Calculated properties

[rev-vdW-DF2] NH_ads → H_ads + N_ads on the (10-11) surface of ruthenium (remark: this method missed its lab check): barrier height from the adsorbed reactant to the transition state = 1.23 eV
[RPBE//rev-vdW-DF2] the reaction Mo(cyclo[C(CHCH3)CHCHCHCH])(EtCp)* → Mo(EtCp)* + cyclo[C(CHCH3)CHCHCHCH]* on Mo(110): barrier height from the adsorbed reactant to the transition state = 0.49 eV